Simulation summary

Q: What does LAK on r²SCAN geometries give for an O atom (bonded to 2 In and 2 Zn; 3.69 Å from the defect) at an O vacancy (charge 0; the missing O was bonded to 3 In and 1 Zn; nearest metals Zn at 1.6 Å, In at 2.0 Å, In at 2.3 Å, In at 2.5 Å and Zn at 3.0 Å) in InGaZnO4 in the amorphous state (remark: such values missed their lab check; a learned potential made the glass)?
A: The oxygen-17 quadrupolar coupling C_Q is -2.86 MHz.